Simulation summary

Formula	Symmetry	System	Functional	Remark	Result
LiMn3Co4O12	Im-3	-	PBE+U	-	volume 10 Å³ per atom
cubic ScHfCo4	F-43m, no. 216	-	PBEsol	-	volume 13 Å³ per atom
trigonal Ca3P2As4I4	P3m1, no. 156	-	PET-OMAD-S (machine-learned potential)	doubtful: it relaxed to a cell whose proportions differ from the given one's by over 8%	energy of formation -0.3 eV per atom
hexagonal SnGe	P63mc, no. 186	uniaxially strained by -0.8% along [11-20]	PBE	-	energy relative to the unstrained cell 0.425 meV/atom; uniaxial stress, positive in tension -0.608 GPa